Computed values

Crystal & Case & Method & Remark & Result \\
\hline
amorphous In-Ga-Zn oxide (In:Ga:Zn = 2:2:1) & O atom (bonded to 1 In and 2 Ga at 1.82 to 2.15 Å), defect-free, quenched sample 5 & HSE06 on r²SCAN geometries & such values missed their lab check; a learned potential made the glass & quadrupole coupling C_Q of ¹⁷O 5.46 MHz \\
amorphous multicomponent oxide with In, Ga and Zn cations in a mole ratio of 1:3:6 & O atom (bonded to 3 Zn; 3.37 Å from the defect) at an O vacancy (charge +2; the missing O was bonded to 2 Ga and 2 Zn; nearest metals Zn at 2.4 Å, Ga at 2.4 Å, Zn at 2.5 Å, Ga at 3.0 Å and Zn at 3.1 Å) & DFT (r2SCAN) & such values missed their lab check; a learned potential made the glass & quadrupole coupling C_Q of ¹⁷O 5.02 MHz; field-gradient asymmetry η 0.56 \\
amorphous In-Ga oxide (In:Ga = 3:1) & O atom (bonded to 3 In; 2.58 Å from the defect) at interstitial H (charge -1; as H on metal; nearest metals In at 1.8 Å, In at 2.2 Å, In at 2.5 Å, In at 3.0 Å and In at 3.1 Å) & LAK on r²SCAN geometries & such values missed their lab check; a learned potential made the glass; usually not the lowest form at this charge & quadrupole coupling C_Q of ¹⁷O 4.09 MHz \\
amorphous multicomponent oxide with In, Ga and Zn cations in a mole ratio of 2:1:1 & O atom (bonded to 3 In; 3.86 Å from the defect) at interstitial H (charge -1; as a hydroxyl; nearest metals Zn at 2.4 Å, Zn at 2.5 Å, In at 2.6 Å, In at 2.8 Å and In at 3.0 Å) & LAK on r²SCAN geometries & such values missed their lab check; a learned potential made the glass; metals trap two of the electrons, and in HSE06 such forms are almost never as stable as charge +1 & quadrupole coupling C_Q of ¹⁷O 4.30 MHz \\
amorphous multicomponent oxide with In, Ga and Zn cations in a mole ratio of 1:3:2 & O atom (bonded to 1 In and 2 Zn; 3.47 Å from the defect) at an O vacancy holding one H (charge +1; as H on metal; the missing O was bonded to 1 In and 2 Ga; nearest metals Ga at 1.9 Å, Ga at 1.9 Å, In at 2.7 Å, Zn at 3.4 Å and In at 3.5 Å) & HSE06 on r²SCAN geometries & such values missed their lab check; a learned potential made the glass & quadrupole coupling C_Q of ¹⁷O 6.30 MHz \\
amorphous InZnO_x (In/Zn = 1/5) & O atom (bonded to 1 In and 3 Zn at 1.94 to 2.17 Å), defect-free quenched configuration #2 & r²SCAN with semicore states & such values missed their lab check; a learned potential made the glass & quadrupole coupling C_Q of ¹⁷O -1.13 MHz \\
InGaZnO4 in a low-density amorphous state at 4.75 g/cm³ & O atom (bonded to 1 In, 1 Ga and 1 Zn at 1.87 to 2.07 Å), defect-free quenched configuration #2 & HSE06 on r²SCAN geometries & such values missed their lab check; a learned potential made the glass & quadrupole coupling C_Q of ¹⁷O 5.65 MHz \\
amorphous multicomponent oxide with In, Ga and Zn cations in a mole ratio of 4:2:3 & O atom (bonded to 2 In and 1 Ga; 3.87 Å from the defect) at an O vacancy holding one H (charge +1; as H on metal; the missing O was bonded to 1 In, 1 Ga and 2 Zn; nearest metals Ga at 1.7 Å, Zn at 2.1 Å, In at 2.5 Å, Zn at 2.8 Å and Zn at 3.5 Å) & HSE06 on r²SCAN geometries & such values missed their lab check; a learned potential made the glass & quadrupole coupling C_Q of ¹⁷O -4.51 MHz \\
amorphous multicomponent oxide with In, Ga and Zn cations in a mole ratio of 4:1:1 & O atom (bonded to 1 In, 1 Ga and 1 Zn; to 2 In, 1 Ga and 1 Zn without the defect; 2.31 Å from the defect) at an O vacancy (charge +2; the missing O was bonded to 2 In and 2 Ga; nearest metals Ga at 2.2 Å, In at 2.3 Å, In at 2.5 Å, Ga at 2.8 Å and Zn at 3.3 Å) & HSE06 on r²SCAN geometries & such values missed their lab check; a learned potential made the glass; includes a lasting rearrangement of the glass & quadrupole coupling C_Q of ¹⁷O 3.12 MHz \\
amorphous multicomponent oxide with In, Ga and Zn cations in a mole ratio of 1:1:4 & O atom (bonded to 1 In and 3 Zn; 3.04 Å from the defect) at an O vacancy holding one H (charge -1; as H on metal; the missing O was bonded to 4 Zn; nearest metals Zn at 1.1 Å, Zn at 1.6 Å, Zn at 2.2 Å, Zn at 3.2 Å and Zn at 3.3 Å) & LAK on r²SCAN geometries & such values missed their lab check; a learned potential made the glass; metals trap two of the electrons, and in HSE06 such forms are almost never as stable as charge +1; includes a lasting rearrangement of the glass & quadrupole coupling C_Q of ¹⁷O 2.57 MHz \\
amorphous InGaO_x (In/Ga = 1/5) & O atom (bonded to 1 In and 3 Ga; 2.79 Å from the defect) at an O vacancy (charge 0; the missing O was bonded to 2 In and 2 Ga; nearest metals In at 2.0 Å, In at 2.0 Å, Ga at 2.1 Å, Ga at 2.5 Å and Ga at 3.1 Å) & DFT (r2SCAN) & such values missed their lab check; a learned potential made the glass; the sign means little, as η is near 1 & quadrupole coupling C_Q of ¹⁷O 2.33 MHz; field-gradient asymmetry η 0.91 \\
amorphous-phase Ga2O3 & O atom (bonded to 3 Ga at 1.87 to 1.95 Å) (the highest in coupling of 3 such), defect-free quenched configuration #1 & LAK on r²SCAN geometries & such values missed their lab check; a learned potential made the glass & quadrupole coupling C_Q of ¹⁷O 6.15 MHz \\
amorphous In-Ga-Zn oxide (In:Ga:Zn = 1:1:2) & O atom (bonded to 1 In and 3 Zn; 3.71 Å from the defect) at an O vacancy (charge +2; the missing O was bonded to 1 In and 3 Zn; nearest metals In at 2.1 Å, Zn at 2.3 Å, Zn at 2.5 Å, Zn at 2.8 Å and Ga at 3.4 Å) & DFT (r2SCAN) & such values missed their lab check; a learned potential made the glass & quadrupole coupling C_Q of ¹⁷O -1.99 MHz; field-gradient asymmetry η 0.84 \\
amorphous Ga-Zn oxide (Ga:Zn = 1:2) & O atom (bonded to 1 Ga and 2 Zn at 1.84 to 1.99 Å), defect-free, quenched sample 1 & LAK on r²SCAN geometries & such values missed their lab check; a learned potential made the glass & quadrupole coupling C_Q of ¹⁷O 3.20 MHz \\
amorphous GaZnO_x (Ga/Zn = 1/1) & O atom (bonded to 1 Ga and 2 Zn; 3.43 Å from the defect) at interstitial H (charge -1; as H on metal; nearest metals Ga at 1.6 Å, Ga at 2.2 Å, Ga at 3.0 Å, Zn at 3.1 Å and Zn at 3.3 Å) & DFT (r2SCAN) & such values missed their lab check; a learned potential made the glass; usually not the lowest form at this charge & quadrupole coupling C_Q of ¹⁷O 5.10 MHz; field-gradient asymmetry η 0.34 \\
amorphous In-Ga-Zn oxide (In:Ga:Zn = 1:4:1) & O atom (bonded to 2 In and 1 Ga at 1.85 to 2.17 Å), defect-free, quenched sample 1 & r²SCAN with semicore states & such values missed their lab check; a learned potential made the glass & quadrupole coupling C_Q of ¹⁷O 5.91 MHz \\
amorphous In-Ga-Zn oxide (In:Ga:Zn = 3:1:1) & O atom (bonded to 3 In; 2.37 Å from the defect) at interstitial H (charge +1; as a hydroxyl; nearest metals In at 2.5 Å, In at 2.8 Å, In at 2.9 Å, In at 3.1 Å and In at 3.1 Å) & LAK on r²SCAN geometries & such values missed their lab check; a learned potential made the glass & quadrupole coupling C_Q of ¹⁷O 5.66 MHz \\
amorphous In-Zn oxide (In:Zn = 1:1) & O atom (bonded to 1 In and 3 Zn; 3.01 Å from the defect) at an O vacancy (charge +2; the missing O was bonded to 3 In and 1 Zn; nearest metals Zn at 2.1 Å, In at 2.4 Å, In at 2.6 Å, In at 2.7 Å and Zn at 2.8 Å) & LAK on r²SCAN geometries & such values missed their lab check; a learned potential made the glass & quadrupole coupling C_Q of ¹⁷O 3.80 MHz \\
amorphous GaZnO_x (Ga/Zn = 5/1) & O atom (bonded to 1 Ga and 2 Zn; to 2 Ga and 1 Zn without the defect; 2.34 Å from the defect) at interstitial H (charge -1; as a hydroxyl; nearest metals Ga at 2.4 Å, Ga at 2.4 Å, Zn at 2.9 Å, Ga at 2.9 Å and Ga at 3.3 Å) & DFT (r2SCAN) & such values missed their lab check; a learned potential made the glass; metals trap two of the electrons, and in HSE06 such forms are almost never as stable as charge +1 & quadrupole coupling C_Q of ¹⁷O 4.91 MHz; field-gradient asymmetry η 0.11 \\
amorphous multicomponent oxide with In, Ga and Zn cations in a mole ratio of 3:2:1 & O atom (bonded to 2 In, 1 Ga and 1 Zn; 2.81 Å from the defect) at an O vacancy holding two H (charge 0; as two H on metals; the missing O was bonded to 2 In and 1 Zn; nearest metals In at 2.0 Å, Zn at 2.3 Å, In at 2.4 Å, Ga at 2.8 Å and Ga at 3.4 Å) & HSE06 on r²SCAN geometries & such values missed their lab check; a learned potential made the glass & quadrupole coupling C_Q of ¹⁷O 1.89 MHz \\
amorphous multicomponent oxide with In, Ga and Zn cations in a mole ratio of 2:1:2 & O atom (bonded to 2 Ga and 1 Zn at 1.82 to 1.92 Å), defect-free quenched configuration #1 & HSE06 on r²SCAN geometries & such values missed their lab check; a learned potential made the glass & quadrupole coupling C_Q of ¹⁷O 5.59 MHz \\
amorphous multicomponent oxide with In, Ga and Zn cations in a mole ratio of 5:1:6 & O atom (neighbours Zn at 1.95 Å (which has 4 O), Zn at 1.98 Å (4 O), Zn at 1.99 Å (3 O), Zn at 2.00 Å (4 O); 2.34 Å from the defect) at an O vacancy (charge 0; the missing O was bonded to 1 In and 3 Zn; nearest metals In at 1.5 Å, Zn at 1.8 Å, Zn at 1.9 Å, Zn at 2.6 Å and Zn at 3.0 Å) & DFT (r2SCAN) & such values missed their lab check; a learned potential made the glass & quadrupole coupling C_Q of ¹⁷O -3.38 MHz; field-gradient asymmetry η 0.65 \\
amorphous InGaO_x (In/Ga = 1/1) & O atom (bonded to 4 In at 2.12 to 2.42 Å), defect-free quenched configuration #4 & HSE06 on r²SCAN geometries & such values missed their lab check; a learned potential made the glass & quadrupole coupling C_Q of ¹⁷O 1.87 MHz \\
amorphous multicomponent oxide with In, Ga and Zn cations in a mole ratio of 10:1:1 & O atom (bonded to 3 In; 2.95 Å from the defect) at an O vacancy (charge 0; the missing O was bonded to 3 In; nearest metals In at 1.4 Å, In at 2.1 Å, In at 2.2 Å, In at 3.2 Å and In at 3.6 Å) & DFT (r2SCAN) & such values missed their lab check; a learned potential made the glass & quadrupole coupling C_Q of ¹⁷O 5.65 MHz; field-gradient asymmetry η 0.34 \\